DFT results

According to HSE06, monoclinic SrGeV2O8 [C2/m, monoclinic] has a calculated bandgap of 4.6 eV.
At the HSE06 level, LiWBr5 [C2/m] shows a calculated bandgap of 0.8 eV.
At the HSE06 level, hexagonal KNbS2 [P63/mmc, hexagonal] shows a calculated bandgap of 1.3 eV.
According to HSE06, cubic perovskite RbHgF3 has a calculated bandgap of 2.3 eV.